Calculated properties

* ordered Ga0.25Al0.75P (space group P-43m), Ce(Ga), chemically ordered alloy: DD-RSH-CAM distance from the Ce atom to its nearest neighbour, P (charge +1) 2.62 Å, displacement of the Ce atom from the lattice site (charge +1) 0.06 Å, distance from the Ce atom to its nearest neighbour, P (charge 0) 2.73 Å, displacement of the Ce atom from the lattice site (charge 0) 0.07 Å